Crystal & Space group & Case & Method & Remark & Result \\
\hline
Sr2MnFeO6 & P4/mmm & +1.5% biaxial strain in the (001) plane & r2SCAN+rVV10 & doubtful & density of states within about 0.2 eV of the Fermi level 0.100 states/eV per atom; spin polarisation near the Fermi level 57.53 % \\
AgSb2AlSe5 & P3m1 & - & rev-vdW-DF2 & - & density of states within about 0.2 eV of the Fermi level 0.169 states/eV per atom \\
CoVSe$_4$ & No. 65 & at 5 GPa & r²SCAN & - & density of states within about 0.2 eV of the Fermi level 0.601 states/eV per atom \\
Li$_4$AsI & No. 139 & - & GGA-PBE & - & density of states within about 0.2 eV of the Fermi level 0.099 states/eV per atom \\